DFT results

Crystal	Symmetry	System	Functional	Remark	Result
the second transition state in the aqueous cleavage of the Ge-H bond of Ge(OH)3-H by F⁻	-	3 further explicit waters, etchant at 1 mol/L, associative path; at this point: Ge-H breaks	ωB97M-V/SMD//B3LYP-D4	-	Ge-H Wiberg bond order (bond to the leaving group) 0.08; intrinsic atomic orbital charge on the central Ge 1.78 e; intrinsic atomic orbital charge on the leaving H -0.46 e
CH2CHCHCH2O* + O* → CH2CHCHCHO* + OH* step on the (0001) surface of Ru	-	-	rev-vdW-DF2	this method missed its lab check	activation barrier from the separately adsorbed reactants 1.63 eV
AlCl3 adsorbed on amorphous SiO2 (OSiMe3: 2.1 nm⁻², OH: 2.1 nm⁻²)	-	coverage 0.69 per nm², intact	ωB97M-V//r2SCAN+rVV10	not checked against measurements; distant slab atoms move, so it may depend on the cell's size; one small patch, and a learned potential made the glass; counts from the monomer, though the vapour can be largely dimers; the surface is metastable, as it has a lower form	adsorption energy (negative if bound) -1.81 eV
clean W(110)	-	C atom (bonded to 2 H and 2 C; one of 2 alike) of intact adsorbed BuOH, coverage 0.88 per nm²	r2SCAN ΔSCF on r2SCAN+rVV10 geometries	not checked against measurements	core-level C 1s binding-energy shift (relative to C bonded to 2 H and 2 C in gaseous BuOH, 1.52 and 1.52 Å from its heavy neighbours, after adding the adsorbate-free surface's work function) -0.43 eV; initial-state part of the C 1s shift (relative to C bonded to 2 H and 2 C in gaseous BuOH, 1.52 and 1.52 Å from its heavy neighbours, after adding the adsorbate-free surface's work function) 1.58 eV; final-state (screening) part of the C 1s shift (relative to C bonded to 2 H and 2 C in gaseous BuOH, 1.52 and 1.52 Å from its heavy neighbours, after adding the adsorbate-free surface's work function) -2.01 eV
oxygen vacancy near the a-SiO2/a-InGaZnO4 interface	-	0.3 Å into the amorphous SiO2 from interface 1, total charge 0, reaction: the O vacancy + H2 → 2 H on its cations	HSE06	one path at one site in one model; may include a change elsewhere in the stack; not checked against measurements	energy of the initial state relative to the neutral site alone and H2 in the gas 0.52 eV; energy of the transition state relative to the neutral site alone and H2 in the gas 1.75 eV; energy of the final state relative to the neutral site alone and H2 in the gas -0.53 eV
amorphous Ga2O3 (a-Ga2O3)	-	O atom (neighbours Ga at 1.87 Å (which has 3 O), Ga at 1.87 Å (4 O), Ga at 1.94 Å (5 O); 2.42 Å from the defect) at an O vacancy (charge 0; the missing O was bonded to 3 Ga; nearest metals Ga at 1.3 Å, Ga at 1.7 Å, Ga at 3.0 Å, Ga at 3.2 Å and Ga at 3.3 Å)	HSE06 ΔSCF on r2SCAN geometries	not checked against measurements; a learned potential made the glass; includes a lasting rearrangement of the glass	core-level O 1s binding-energy shift (relative to its element's mean in the defect-free film) 0.50 eV
isolated slab with 2 metal-atom layers built from bulk non-polar Pbcn HfO2 in the (110) orientation	-	indexed on a 4.9 × 5.7 × 5.2 Å cell, bare	r2SCAN+rVV10	not checked against measurements; the k-mesh can miss a band edge	electron affinity (from the bulk band edge, mean of both faces) 1.75 eV
a shorted capacitor of polar (Pca21) Hf0.5Zr0.5O2 (001) between Pt(111) electrodes	-	8 cation planes thick, ordered alloy, fcc Pt strained to fit the film, abrupt single-domain model, polarization counted from cubic fluorite, at the interface that the polarization points toward	r2SCAN+rVV10	not checked against measurements; the electrode is strained by up to 5.7%; an electrode reconstructed	distance from the film's outermost cations to the electrode's first plane 2.36 Å; buckling of the electrode's first plane 0.08 Å; Bader charge of the nearer half of the electrode -2.70 e/nm²; mean Bader charge of the film's outermost O -1.18 e; greatest height of the film's O beyond its outermost cations 0.23 Å
β-Si3N4	P63/m	Au on Si's site, charge -3, Au relaxed off the site	r2SCAN	-	displacement of Au from the lattice site 0.64 Å
interstitial hydrogen in amorphous indium gallium zinc oxide (In:Ga:Zn = 1:4:1)	-	32 sampled sites that can trap electrons, Fermi level at the conduction band minimum	DD-PBE0	a learned potential made the glass	share of sites whose stable charge is -1 78 %; share of sites whose stable charge is +1 22 %
benzaldehyde adsorbed on hydroxylated α-Al2O3(0001), with 15.3 bridging OH per nm²	-	coverage 0.73 per nm², intact	HSE06-D3//r2SCAN+rVV10	not checked against measurements	adsorption energy (negative if bound) -0.91 eV
Ge	Fd-3m	recoiling Ge atom, bonded to 4 Ge, 144-atom cell at 0 K, kicked along [-1 -0.48 0.9], 16° from pointing at a bonded neighbour, on a line that passes 0.7 Å from the Ge atom 2.4 Å ahead, one trajectory after a recoil of 13.1 eV	r2SCAN molecular dynamics	-	potential energy over the perfect crystal's (at 6.87 fs) 1.25 eV; potential energy over the perfect crystal's (at 8.87 fs) 2.21 eV; potential energy over the perfect crystal's (at 13.22 fs) 4.99 eV; potential energy over the perfect crystal's (at 18.67 fs) 7.06 eV; potential energy over the perfect crystal's (at 28.16 fs) 3.87 eV; potential energy over the perfect crystal's (at 40.74 fs) 3.74 eV
F on O's site in amorphous InGaZnO4 of low density (5.53 g/cm³)	-	at an O site originally bonded to Zn at 1.96 Å, In at 2.05 Å, In at 2.07 Å, Fermi level at the conduction band minimum, against ½F2 and ½O2	r2SCAN	a learned potential made the glass; not checked against measurements; one site in one model; the ion has left its site, so it's more like an interstitial near a neutral vacancy	formation energy (charge -1) -0.39 eV
gas-phase ion-pair formation e⁻ + Ir(Me-amd)(C2H4)2 → Ir(Me-amd)(C2H4)⁻ + C2H4⁺ + e⁻	-	Me-amd: N,N'-dimethylacetamidinato	ωB97M-V//ωB97X-D3(BJ)	not checked against measurements	thermochemical threshold energy at 0 K 11.31 eV
GaN	P63mc	substitutional In on the Ga site at a mixed-type threading dislocation with b = a + c, Burgers vector 1/3⟨11-23⟩, line along [0001], glide plane (1-100), lowest core structure found, one defect per 10.4 Å of line	r2SCAN	this method missed its lab check in Si; may not be converged with the cell's size; the clean core glided as it trapped holes	binding energy to the dislocation (positive if they attract, Fermi level 0.5 eV above the valence band) 1.13 eV; binding energy to the dislocation (positive if they attract, Fermi level 1.99 eV above the valence band) 1.13 eV
O vacancy in a stack of orthorhombic Hf0.5Zr0.5O2 between W(001) electrodes	-	4.1 Å from the electrode's outer plane at interface 1, in the orthorhombic Hf0.5Zr0.5O2, at a site bonded to 1 Hf + 2 Zr, 7.5×10¹³ per cm²	HSE06	one site in one model; not checked against measurements	formation energy at the electrode's Fermi level (against O2 molecules) 6.19 eV; scavenging energy to move this site's O into the electrode (negative if favourable) (between the electrode's inner atoms) 6.24 eV; energy to move this site's O to the nearer interface (negative if favourable) 1.52 eV